LDA on r2SCAN+rVV10 geometries run on a free-standing (011) film of 8 cation layers cut from polar orthorhombic (Pca21) Hf0.5Zr0.5O2, polar axis c, Hf and Zr in alternate planes, 1×2 cell, with 1 × (OH⁻ added on the positive face and H⁺ added on the negative face) per 75 Å² cell (remark: not checked against measurements) finished: relative energy of the parent bulk polymorph, referenced to bulk monoclinic P21/c = 43.3 meV per cation
RPA@PBEsol//r2SCAN+rVV10 run on PH3 adsorbed on bare monoclinic HfO2(-111), coverage 0.76 per nm², intact (remark: not checked against measurements) finished: E_ads (negative for stable adsorption) = -0.68 eV
HSE06-D3(BJ)//r2SCAN+rVV10 run on ScF3(100) at its fivefold site, reaction Sc* + 3 F* + HNMe2(g) → Sc vacancy + ScF2(NMe2)(g) + HF(g) at a top Sc atom (originally bonded to 5 F), 1.62 nm² cell (remark: r2SCAN+rVV10 missed its lab check on which materials etch; the vacancy's form may be peculiar to r2SCAN+rVV10) finished: overall reaction energy, normalized per atom removed = 7.00 eV
r2SCAN+rVV10 + transition-state theory with a kT/h prefactor run on Si dangling bond backed by two O and one Si near the SiO2/Si(110) interface, 1.4 Å into the amorphous SiO2 from interface 1, total charge 0, reaction: Si• + HF → Si-F + H (remark: one path at one site in one model; the released atom ends up bonded, not free; more than one step, with one saddle converged; not checked against measurements) finished: decadic logarithm of the forward rate constant in 1/s, corrected for zero-point energy, at 125 °C = 10.9, decadic logarithm of the forward rate constant in 1/s, corrected for zero-point energy, at 400 °C = 11.9, log10(k_rev/s⁻¹) with zero-point energy correction at 125 °C = -6.0, log10(k_rev/s⁻¹) with zero-point energy correction at 400 °C = 2.0